DFT results

MgSnN2 in R3m, (11-20) surface, 3.4 Å film
functional: HSE
E_vac − E_CBM: 3.88 eV

rock-salt PbSe in Fm-3m, (001) surface, 18.5 Å film
functional: GGA-PBEsol
E_vac − E_CBM: 3.79 eV
experimental value: PbSe (Fm-3m): electron affinity 4.2 eV

t-ZrO₂, (100)-oriented surface, 5.4 Å film
functional: r²SCAN
E_vac − E_CBM: 1.94 eV
experimental value: ZrO2 (phase not stated): electron affinity 2.4 eV

cadmium telluride (CdTe), (110)-oriented surface, 9.2 Å film
functional: revPBE+D3
E_vac − E_CBM: 3.54 eV
experimental value: CdTe (F-43m): electron affinity 4.28 eV (p-type)